Simulation summary

## Co₄NbTa in F4̄3m, ferromagnetic
DFT (LDA) results
density of states within about 0.2 eV of the Fermi level: 1.540 states/eV per atom
largest spin moment on one atom: 0.000 μB

## Ba2AsNbO6 in P4/mmm
BLYP results
density of states within about 0.2 eV of the Fermi level: 0.061 states/eV per atom

## alpha-Sn
AM05 results
remark: doubtful
density of states within about 0.2 eV of the Fermi level: 0.062 states/eV per atom

## NiCo₂Cu₃ in P3̄m1
revPBE results
density of states within about 0.2 eV of the Fermi level: 0.987 states/eV per atom
spin polarisation near the Fermi level: -70.52 %
largest spin moment on one atom: 1.552 μB

## PbMg₂AsBr₃ in P4/mmm, using the Mg₂PbPBr₃ cell parameters
DFT (LDA) results
density of states within about 0.2 eV of the Fermi level: 0.139 states/eV per atom

## NiCo₂Si₆ in P3̄m1, under biaxial strain of -1.2% in the (0001) plane
DFT (PBE) results
density of states within about 0.2 eV of the Fermi level: 0.245 states/eV per atom
mean in-plane stress, positive in tension: -3.965 GPa

## PbCuHfO4 in I4mm
AM05 results
density of states within about 0.2 eV of the Fermi level: 0.119 states/eV per atom

## InCuAg₂Au in R3m, P = 4 GPa
DFT (PBEsol) results
remark: doubtful
density of states within about 0.2 eV of the Fermi level: 0.265 states/eV per atom

## rock-salt HfN, using the HfC cell parameters
DFT (LDA) results
density of states within about 0.2 eV of the Fermi level: 0.322 states/eV per atom
mean Fermi velocity: 10.46 10⁵ m/s

## PdNiSi₂ in P2₁/m, using the PtPdSi₂ cell parameters
SCAN results
density of states within about 0.2 eV of the Fermi level: 0.319 states/eV per atom

## TaGe₂ in I4/mmm
DFT (r2SCAN) results
density of states within about 0.2 eV of the Fermi level: 0.260 states/eV per atom
mean Fermi velocity: 8.439 10⁵ m/s

## hexagonal close-packed La, under biaxial strain of +3% in the (0001) plane
DFT (PBE) results
remark: doubtful
density of states within about 0.2 eV of the Fermi level: 2.105 states/eV per atom
energy relative to the unstrained cell: 9.944 meV/atom